When LiFeN (space group P63mc) (-1.5% uniaxial strain parallel to [0001]) is calculated with GGA-PBEsol (remark: doubtful: the gap is so narrow that the bands may be crossed or inverted), the calculated E_gap is 0.12 eV. We ran r²SCAN on TiSi2O6 (space group C2) and found that its calculated E_gap is 4.73 eV. When ordered Ge1.5Si1.5N4 (space group P-6) (biaxial ε∥ = +1.2%, (0001) plane) is calculated with GGA-PBE, the calculated E_gap is 2.72 eV. When a sheet of VNbS4 (in-plane strain: +1%, biaxial) is calculated with optB86b-vdW, the calculated E_gap is 0.00 eV.